The reaction 1/2 Cl2(g) → Cl(surface) on initially bare Ni(111), after adsorbing 14.4 Cl per nm² (0.62 nm² cell) was studied in RPBE//r2SCAN+rVV10 (remark: r2SCAN+rVV10 missed its lab check; a rebuilt layer, which a real surface needn't reach; its electronic state is in doubt), where its integral reaction energy at this coverage, averaged from zero coverage equals -0.85 eV and its ΔEr averaged over the coverage interval starting at 9.6 nm⁻² and ending at this coverage equals -0.44 eV.
Within RPBE//r2SCAN+rVV10, the reaction OH(surface) + 1/2 F2(g) → F(surface) + 1/2 O2(g) + 1/2 H2(g) on hydroxylated monoclinic HfO2(001), with 7.6 bridging OH per nm², after replacing 3.8 OH per nm² by F (1.05 nm² cell) (remark: not checked against measurements) is found to have an integral reaction energy at this coverage, averaged from zero coverage of -0.89 eV.
The reaction O(surface) + F2(g) → 2 F(surface) + 1/2 O2(g) on MgO(111) pre-fluorinated to 13.1 bridging F/nm², with 6.6 O/nm² subsequently replaced at 2 F per O (0.92 nm² cell) was studied in r2SCAN+rVV10 (remark: not checked against measurements; a rebuilt layer, which a real surface needn't reach), where its integral reaction energy at this coverage, averaged from zero coverage equals -4.85 eV.
Within r2SCAN+rVV10, the reaction 1/2 O2(g) → O(surface) on clean RuAl(110) surface after uptake of 16.0 O atoms/nm² (1.00 nm² cell) (remark: this method missed its lab check; a rebuilt layer, which a real surface needn't reach; r2SCAN+rVV10's magnetism here may be an artefact) is found to have an integral reaction energy at this coverage, averaged from zero coverage of -3.99 eV and a ΔEr averaged over the coverage interval starting at 12.0 nm⁻² and ending at this coverage of -4.91 eV.
Within rev-vdW-DF2//r2SCAN+rVV10, the reaction HF(g) → F(surface) + 1/2 H2(g) on initially bare Si(100), with buckled dimers (p(2×2)), after adsorbing 10.2 F per nm² (1.18 nm² cell) (remark: r2SCAN+rVV10 missed its lab check on metals; a rebuilt layer, which a real surface needn't reach) is found to have an integral reaction energy at this coverage, averaged from zero coverage of -1.69 eV.
Within RPBE//r2SCAN+rVV10, the reaction OH(surface) + 1/2 Br2(g) → Br(surface) + 1/2 O2(g) + 1/2 H2(g) on hydroxylated wz-ZnO(0001) with a bridging OH density of 5.6 nm⁻², after 0.9 nm⁻² of the OH were replaced by Br (1.08 nm² cell) (remark: not checked against measurements; a rebuilt layer, which a real surface needn't reach; the polar slab has an unscreened field) is found to have an integral reaction energy at this coverage, averaged from zero coverage of 0.55 eV.
The reaction H(surface) + 1/2 F2(g) → F(surface) + 1/2 H2(g) on 4H-SiC(0001), with one H on each top Si atom, after replacing 3.1 H per nm² by F (0.98 nm² cell) was studied in HSE06//r2SCAN+rVV10 (remark: r2SCAN+rVV10 missed its lab check on metals; on the hexagonally stacked one of this polytype's two terraces), where its integral reaction energy at this coverage, averaged from zero coverage equals -4.07 eV.
Within RPBE//r2SCAN+rVV10, the reaction 1/2 H2(g) → H(surface) on initially bare Cu(111), after adsorbing 9.1 H per nm² (0.66 nm² cell) (remark: r2SCAN+rVV10 missed its lab check) is found to have an integral reaction energy at this coverage, averaged from zero coverage of -0.07 eV and a ΔEr averaged over the coverage interval starting at 6.1 nm⁻² and ending at this coverage of -0.06 eV.
The reaction 1/2 F2(g) → F(surface) on F-adsorbed NiSi(010) (7.1 atoms/nm² on the bare surface, Pnma setting with b shortest) (1.13 nm² cell) was studied in rev-vdW-DF2//r2SCAN+rVV10 (remark: not checked against measurements; a rebuilt layer, which a real surface needn't reach; the starting surface has a lower form), where its integral reaction energy at this coverage, averaged from zero coverage equals -4.17 eV and its ΔEr averaged over the coverage interval starting at 3.5 nm⁻² and ending at this coverage equals -3.98 eV.
Within RPBE//r2SCAN+rVV10, the reaction OH(surface) + HF(g) → F(surface) + H2O(g) on hydroxylated (0001) face of hexagonal-phase La2O3 in a rearranged configuration with OH, after exchanging 2.5 OH per square nanometer for fluorine (1.20 nm² cell) (remark: not checked against measurements) is found to have an integral reaction energy at this coverage, averaged from zero coverage of -0.94 eV and a ΔEr averaged over the coverage interval starting at 0.8 nm⁻² and ending at this coverage of -0.92 eV.
Within r2SCAN+rVV10, the reaction HCl(g) → Cl(surface) + 1/2 H2(g) on Ru(0001) surface carrying 15.9 adsorbed chlorine atoms per nm², with no termination before adsorption (0.76 nm² cell) (remark: this method missed its lab check; a rebuilt layer, which a real surface needn't reach) is found to have an integral reaction energy at this coverage, averaged from zero coverage of -0.64 eV.
The reaction 1/2 F2(g) → F(surface) on Al(100) surface carrying 18.9 adsorbed fluorine atoms per nm², with no termination before adsorption (1.27 nm² cell) was studied in r2SCAN+rVV10 (remark: this method missed its lab check; a rebuilt layer, which a real surface needn't reach), where its integral reaction energy at this coverage, averaged from zero coverage equals -4.91 eV and its ΔEr averaged over the coverage interval starting at 12.6 nm⁻² and ending at this coverage equals -4.96 eV.
The reaction H(surface) + 1/2 I2(g) → I(surface) + 1/2 H2(g) on mixed H/I-terminated Ge(111), made from the one-H-per-top-Ge-atom surface by replacing 2.4 H per nm² with I (1.25 nm² cell) was studied in rev-vdW-DF2//r2SCAN+rVV10 (remark: r2SCAN+rVV10 missed its lab check on metals), where its integral reaction energy at this coverage, averaged from zero coverage equals -1.09 eV.
The reaction HCl(g) → Cl(surface) + 1/2 H2(g) on Cl/β-Si3N4(10-10) (9.1 adatoms per nm² on the initially bare surface) (1.32 nm² cell) was studied in r2SCAN+rVV10 (remark: not checked against measurements; a rebuilt layer, which a real surface needn't reach), where its integral reaction energy at this coverage, averaged from zero coverage equals -0.76 eV.
Within RPBE//r2SCAN+rVV10, the reaction 1/2 Cl2(g) → Cl(surface) on Ag(100) surface carrying 3.0 adsorbed chlorine atoms per nm², with no termination before adsorption (1.33 nm² cell) (remark: r2SCAN+rVV10 missed its lab check) is found to have an integral reaction energy at this coverage, averaged from zero coverage of -1.38 eV and a ΔEr averaged over the coverage interval starting at 0.8 nm⁻² and ending at this coverage of -1.38 eV.
The reaction Cl(g) → Cl(surface) on TiN(111), with a full layer of O in the places of the next N, after adsorbing 9.7 Cl per nm² (0.93 nm² cell) was studied in rev-vdW-DF2//r2SCAN+rVV10 (remark: not checked against measurements; a rebuilt layer, which a real surface needn't reach), where its integral reaction energy at this coverage, averaged from zero coverage equals -2.73 eV.
The reaction OH(surface) + 1/2 Cl2(g) → Cl(surface) + 1/2 O2(g) + 1/2 H2(g) on hydroxylated monoclinic ZrO2(-111), with 4.5 bridging OH per nm², after replacing 0.8 OH per nm² by Cl (1.33 nm² cell) was studied in HSE06//r2SCAN+rVV10 (remark: not checked against measurements), where its integral reaction energy at this coverage, averaged from zero coverage equals 0.99 eV.
The reaction Cl(g) → Cl(surface) on initially bare Pt(110), after adsorbing 13.8 Cl per nm² (0.87 nm² cell) was studied in rev-vdW-DF2//r2SCAN+rVV10 (remark: r2SCAN+rVV10 missed its lab check; a rebuilt layer, which a real surface needn't reach; its electronic state is in doubt; r2SCAN+rVV10's magnetism here may be an artefact), where its integral reaction energy at this coverage, averaged from zero coverage equals -2.66 eV.
The reaction O(surface) + F2(g) → 2 F(surface) + 1/2 O2(g) on α-MoO3(010) (initially bare) after replacement of 7.0 O/nm² with 2 F per O (1.29 nm² cell) was studied in r2SCAN+rVV10 (remark: not checked against measurements; a rebuilt layer, which a real surface needn't reach; the slab may be too thin), where its integral reaction energy at this coverage, averaged from zero coverage equals -3.61 eV.
The reaction HF(g) → F(surface) + 1/2 H2(g) on Mo(110) surface carrying 28.6 adsorbed fluorine atoms per nm², with no termination before adsorption (0.84 nm² cell) was studied in r2SCAN+rVV10 (remark: this method missed its lab check; a rebuilt layer, which a real surface needn't reach), where its integral reaction energy at this coverage, averaged from zero coverage equals -0.85 eV.
Within r2SCAN+rVV10, the reaction HBr(g) → HBr(surface, split or whole) on otherwise clean, siloxane-terminated (0001) surface of α-quartz SiO2 at an adsorbed HBr coverage of 4.9 nm⁻² (1.44 nm² cell) (remark: not checked against measurements; a rebuilt layer, which a real surface needn't reach) is found to have an integral reaction energy at this coverage, averaged from zero coverage of -0.74 eV and a ΔEr averaged over the coverage interval starting at 3.5 nm⁻² and ending at this coverage of -0.82 eV.
The reaction O(g) → O(surface) on O-modified H:Si0.5Ge0.5(100)-(2×1) (3.3 O adsorbed per nm², initially one H per dimer atom) (1.23 nm² cell) was studied in RPBE//r2SCAN+rVV10 (remark: r2SCAN+rVV10 missed its lab check on metals; a rebuilt layer, which a real surface needn't reach; one random arrangement of the alloy), where its integral reaction energy at this coverage, averaged from zero coverage equals -6.06 eV.
The reaction OH(surface) + HCl(g) → Cl(surface) + H2O(g) on Cl-substituted hydroxylated β-Ga2O3(010) (8.7 OH/nm² replaced, out of 5.8 terminal and 5.8 bridging OH/nm²) (1.37 nm² cell) was studied in r2SCAN+rVV10 (remark: not checked against measurements; a rebuilt layer, which a real surface needn't reach), where its integral reaction energy at this coverage, averaged from zero coverage equals -0.13 eV and its ΔEr averaged over the coverage interval starting at 5.8 nm⁻² and ending at this coverage equals 0.36 eV.
The reaction O(surface) + Br2(g) → 2 Br(surface) + 1/2 O2(g) on initially bare anatase TiO2(101), after replacing 1.7 O per nm² by 2 Br each (1.16 nm² cell) was studied in RPBE//r2SCAN+rVV10 (remark: not checked against measurements), where its integral reaction energy at this coverage, averaged from zero coverage equals 1.08 eV.